With r2SCAN+SOC, we obtain for the (001) face of monoclinic Y<sub>3</sub>Cu<sub>2</sub>Zn<sub>4</sub> in #12 (7.6 Å thick film) an electronic density of states near the Fermi level (within about 0.2 eV) of 0.916 states/eV per atom. With DFT (r2SCAN), we obtain for orthorhombic Zr<sub>2</sub>ZnN in #63 an electronic density of states near the Fermi level (within about 0.2 eV) of 0.449 states/eV per atom. With r2SCAN+SOC, we obtain for the (110) face of tetragonal MgScZr<sub>2</sub> in #99 (11.1 Å thick film) an electronic density of states near the Fermi level (within about 0.2 eV) of 1.460 states/eV per atom. Calculations on a slab cut parallel to the (001) plane of CoNi (thickness ≈ 8 Å, indexed as {10-11} in the underlying hexagonal cell, Fe substituted for the outermost Co) with DFT (PBEsol) yield an electronic density of states near the Fermi level (within about 0.2 eV) of 1.267 states/eV per atom, a spin polarization around the Fermi energy of -73.95 % and a largest local spin magnetic moment μ<sub>spin</sub> of 2.747 μB. Calculations on the (11-20) surface of BaZrP2 in R-3m (9.8 Å film) with optB86b-vdW yield an electronic density of states near the Fermi level (within about 0.2 eV) of 0.301 states/eV per atom. Calculations on the (100) face of tetragonal Pd<sub>6</sub>ZnSi in #139 (4.0 Å thick film) with HSE03 (remark: doubtful) yield an electronic density of states near the Fermi level (within about 0.2 eV) of 0.302 states/eV per atom. With DFT (PBEsol), we obtain for the (110) surface of MoNiAu2 in P4mm (7.8 Å film) an electronic density of states near the Fermi level (within about 0.2 eV) of 0.724 states/eV per atom. With DFT (r2SCAN), we obtain for the (11-20) face of trigonal RhCu<sub>3</sub>Al<sub>6</sub> in #156 (4.1 Å thick film) an electronic density of states near the Fermi level (within about 0.2 eV) of 0.464 states/eV per atom.